First-principles data

Task: estimate the r²SCAN+rVV10 with HSE06 band edges result for C_P in cubic In4AsP3 [P-43m] (in the growth that favours it most).
Answer: formation energy (EF = Eg/2) 2.43 eV

Task: estimate the r²SCAN with HSE06 band edges result for Zn_Cu in tetragonal Cu4CdZnSn2S8 [P-42m] (in the growth that favours it most).
Answer: formation energy (EF = Eg/2) 0.32 eV

Q: What does r²SCAN+rVV10 give for a random alloy of In0.104Ga0.896Se [P63/mmc]?
A: The E_f is -0.7 eV per atom.

Q: What does CCSD(T) embedded in RPA+ give for N_i diffusion in GaAs (zinc-blende, 1- charge state) (remark: The program warned of gap_may_close; The region's orbitals weren't clearly set apart from the rest in both structures, so the two regions may not be alike)?
A: The E_mig for diffusion in three dimensions is 1.65 eV.

Q: What does hybrid DFT (HSE06) give for the (100) surface of BiCuPtS3 [P212121] (ending in Bi over Cu, 3 S, Bi, 2 Pt, Cu and 3 S, from the bulk band edges)?
A: The VBM depth below vacuum is 3.7 eV.

Q: What does r²SCAN with HSE06 band edges give for V_B in rhombohedral K2Zr(BO3)2 [R-3m]?
A: The emission FWHM at 300 K for electron capture in charge state -2 is 0.80 eV.

Task: estimate the r²SCAN+U result for the (110) surface plane of orthorhombic BaVOF4 [Fdd2] (OF termination above F, from the bulk band edges).
Answer: conduction band minimum below the vacuum level 3.9 eV

Q: What does DFT (r2SCAN) give for a disordered solid solution of TiC0.233N0.767 [Fm-3m]?
A: The E_f is -1.7 eV per atom.